Computed values

Compound; Symmetry; Case; Theory; Remark; Result
CdI2-type vanadium(IV) telluride; -; -1.5% (0001) biaxial strain; LDA; -; "electronic DOS in a window of about ±0.2 eV centered on the Fermi energy 0.838 states/eV per atom; Fermi-surface average of vF 3.122 10⁵ m/s; largest local spin magnetic moment μ_spin 0.000 μB; electron spin polarization in an energy window around EF -0.94 %"
Ge2Ga2Te5; P-3m1; -; MN12-SX; -; electronic DOS in a window of about ±0.2 eV centered on the Fermi energy 0.201 states/eV per atom
intermetallic Fe5Co2Ni; I4/mmm; -2% (001) biaxial strain; r2SCAN; -; "electronic DOS in a window of about ±0.2 eV centered on the Fermi energy 0.576 states/eV per atom; electron spin polarization in an energy window around EF -56.36 %; largest local spin magnetic moment μ_spin 2.967 μB; mean in-plane stress σ∥ (positive = tensile) -5.499 GPa"
ZrMnGe (zirconium manganese germanide); P-62m; ferromagnetic alignment; PBEsol; -; "electronic DOS in a window of about ±0.2 eV centered on the Fermi energy 0.700 states/eV per atom; electron spin polarization in an energy window around EF 15.19 %; largest local spin magnetic moment μ_spin 2.625 μB"
intermetallic Ag2CuAl5; Cmmm; -2.25% (010) biaxial strain; rMS-RPBEl; -; electronic DOS in a window of about ±0.2 eV centered on the Fermi energy 0.338 states/eV per atom
calcium iridate (CaIrO3); P6322; -; OFR2; -; electronic DOS in a window of about ±0.2 eV centered on the Fermi energy 0.563 states/eV per atom
Cu6AlGe (copper aluminum germanide); P4/mmm; -; r2SCAN+rVV10; -; electronic DOS in a window of about ±0.2 eV centered on the Fermi energy 0.279 states/eV per atom
YSc2Pd3; P4/mmm; +0.8% biaxial strain in the (001) plane; PBEsol; -; "electronic DOS in a window of about ±0.2 eV centered on the Fermi energy 0.671 states/eV per atom; mean in-plane stress σ∥ (positive = tensile) 1.488 GPa"
HfV3Mg2C2 (hafnium vanadium magnesium carbide); P3m1; -; PBEsol; doubtful: the average over energy may be far from the value at the Fermi level itself, and can even change the other way; electronic DOS in a window of about ±0.2 eV centered on the Fermi energy 0.749 states/eV per atom
SnGa2GeP4; Fmm2; -; WC; -; electronic DOS in a window of about ±0.2 eV centered on the Fermi energy 0.258 states/eV per atom
Hf3Te2 (hafnium telluride); I4/mmm; -1.2% (001) biaxial strain; HSE06+D3(BJ); -; "electronic DOS in a window of about ±0.2 eV centered on the Fermi energy 0.283 states/eV per atom; energy relative to the unstrained structure 5.574 meV atom⁻¹; mean in-plane stress σ∥ (positive = tensile) -3.318 GPa"
AgTlVF6 (silver thallium vanadium fluoride); F-43m; -; r2SCAN; -; "electronic DOS in a window of about ±0.2 eV centered on the Fermi energy 0.918 states/eV per atom; electron spin polarization in an energy window around EF 100 %; largest local spin magnetic moment μ_spin 1.021 μB"